DFT results

[rev-vdW-DF2] fluorinated monoclinic ZrO2(-111), with 18.0 F per nm², band of the antisymmetric Zr-F stretch of F bonded to three Zr (mixed with the Zr-F stretch of F bonded to two Zr; one mode per cell), simulation cell of 1.3 nm²: mean length of the bonds involved in the stretch = 2.085 Å
[r²SCAN] trimolybdenum silicide in No. 223, free-standing (100) slab, 1.41 nm thick,, 11 atomic planes ending in Mo/Si at each surface, along whichever <100> direction in the film plane conducts better, 300 K (remark: not checked against measurements): ballistic conductance divided by width (G_b/W) = 13.1 G₀/nm, ballistic conductance per unit cross-sectional area = 0.722 ×10¹⁵ S/m², area-normalized ballistic conductance relative to bulk = 0.874, conductivity ratio σ/σ_bulk assuming equal, constant relaxation times = 0.545
[HSE06 on r2SCAN+rVV10 geometries] layered hexagonal (held flat) AlN with Mg on 12.5% of the cation sites and Hf on 12.5% of the cation sites, with the dopants filling adjacent basal planes in turn, supercell of Al36Mg6Hf6N48, σ_ij = 0 for all components (remark: this method missed its lab check): calculated E_g (counting any defect levels) = 3.88 eV
[PBEsol on HSE06 geometries] gallium nitride, V_N–Sn_Ga center, charge +1, spin 1/2, about C1 symmetry, nucleus: Ga with 3 N at 1.92 to 1.94 Å, 3.4 Å from the atom with the most spin (remark: the isotropic part lacks core polarization): gallium-69 contact hyperfine constant = 426 MHz, b(⁶⁹Ga) (axial hf term, A∥ = a + 2b) = 25.3 MHz